Crystal	System	Theory	Remark	O 1s XPS binding energy shift vs. the mean over O atoms in the defect-free film [eV]
amorphous InGaZnO_x (In/Ga/Zn molar ratio 2/1/3)	O atom (neighbours Zn at 1.89 Å (which has 4 O), Zn at 1.92 Å (4 O), In at 2.15 Å (5 O); 3.09 Å from the defect) at an O vacancy holding one H (charge -1; as H on metal; the missing O was bonded to 2 In and 2 Zn; nearest metals In at 2.2 Å, In at 2.3 Å, Zn at 2.4 Å, Ga at 2.9 Å and Zn at 3.0 Å)	LAK ΔSCF on r2SCAN geometries	not checked against measurements; a learned potential made the glass; it may ionize in a larger cell; metals trap two of the electrons, and in HSE06 such forms are almost never as stable as charge +1; without the cell's charged background, about 0.2 eV higher per unit of positive charge	-0.47